Calculated properties

Compound  Functional  Remark  Adhesion work (no more than twice the surface energy of the metal) [J/m2]
Pt(111) on Al-terminated Ti2AlN(0001)  r2SCAN+rVV10  this method failed its lab check  3.34
Au(111) on B-terminated ZrB2(0001)  r2SCAN+rVV10  -  2.07
Bi(0001) on OsB2(110) (ruthenium diboride structure)  r2SCAN+rVV10  -  0.72
Sb(0001) on VB(111)  r2SCAN+rVV10  -  0.45